monoclinic F₅Li₃Mn (#4) / DFT (PBE) / density: 2.64 g/cm³ / cohesive energy: 4.30 eV/atom
orthorhombic Pd₅Sn₃ (#55) / DFT (PBE) / density: 10.44 g/cm³ / energy above competing phases: 54 meV/atom / cohesive energy: 3.98 eV/atom / states at Fermi level: 0.48 per eV per atom
cubic BaO₆SrV₂ (#225) / r2SCAN meta-GGA / density: 5.96 g/cm³ / cohesive energy: 6.01 eV/atom / states at Fermi level: 0.282 per eV per atom
K2S2O7 (P1) / r2SCAN meta-GGA / density: 2.37 g/cm³ / cohesive energy: 4.26 eV/atom; vs measured: K2S2O7 (monoclinic, C2/c): density = 2.512 g/cm³
Ca4FeO5 (Cm) / r²SCAN+U / density: 3.79 g/cm³ / energy above competing phases: 32 meV/atom
orthorhombic Li₂NpSe₃ (#65) / r2SCAN meta-GGA / density: 5.46 g/cm³ / energy above competing phases: -4 meV/atom / cohesive energy: 4.07 eV/atom
tetragonal AlBaGe (#109) / r2SCAN meta-GGA / density: 4.65 g/cm³ / energy above competing phases: 94 meV/atom / cohesive energy: 3.65 eV/atom / states at Fermi level: 0.59 per eV per atom
RbNp3O8 (Cm) / r2SCAN meta-GGA / density: 7.31 g/cm³ / cohesive energy: 6.13 eV/atom
cubic Pb₃Se₄Tl (#221) / r2SCAN meta-GGA / density: 8.17 g/cm³ / energy above competing phases: 21 meV/atom / cohesive energy: 3.16 eV/atom / states at Fermi level: 0.26 per eV per atom
beta-MoO₃, treated as non-magnetic / r²SCAN+U / density: 4.54 g/cm³; vs measured: MoO3 (orthorhombic, Pnma): density = 4.69 g/cm³
tetragonal Hf₅MgTe₂ (#140), treated as non-magnetic / r²SCAN+rVV10 / density: 11.54 g/cm³ / cohesive energy: 5.31 eV/atom / states at Fermi level: 0.81 per eV per atom
tetragonal As₂NbNi₄ (#136) / r2SCAN meta-GGA / density: 8.93 g/cm³ / energy above competing phases: 23 meV/atom / cohesive energy: 4.74 eV/atom / states at Fermi level: 0.74 per eV per atom